DFT results

| formula | case | method | remark | result |
|---|---|---|---|---|
| amorphous In-Ga-Zn oxide (In:Ga:Zn = 3:1:1) | 13 O atoms (those within 4 Å of the defect) at an O vacancy holding one H (charge -1; as H on metal; the missing O was bonded to 2 In and 2 Zn; nearest metals Zn at 1.9 Å, In at 2.2 Å, In at 2.3 Å, Zn at 2.3 Å and Zn at 3.0 Å) | DFT (r2SCAN) | not checked against measurements; a learned potential made the glass; it may ionize in a larger cell; metals trap two of the electrons, and in HSE06 such forms are almost never as stable as charge +1; without the cell's charged background, about 0.2 eV higher per unit of positive charge | mean initial-state O 1s binding-energy shift (relative to the same atoms without the defect) 0.00 eV |
| Ge(100)-(2×1), with one H on each dimer atom | etch step (*Ge)2(*GeH)Ge(OH) + H2O(g) + NH3(g) → (*Ge)2Ge(OH)2 + *GeH2 + NH3(g) (H2O breaking the Ge-Ge dimer bond, with NH3 as the proton's relay), 1.28 nm² cell | HSE06-D3(BJ)//r²SCAN+rVV10 | its k-points omit Γ, so the gap may be too wide | calculated gap of the thin slab with its surface states (before the step) 1.75 eV; highest occupied level of the slab (before the step, relative to vacuum) -5.12 eV; lowest unoccupied level of the slab (before the step, relative to vacuum) -3.37 eV |